{"formula": "GaRaKTe5", "sg": "I4/mcm", "xc": "r2SCAN+rVV10", "cell volume per atom [Å³ per atom]": 35.2}
{"formula": "NiGa2S4 (nickel gallium sulfide)", "sg": "P-3m1", "xc": "PBE", "cell volume per atom [Å³ per atom]": 21.5}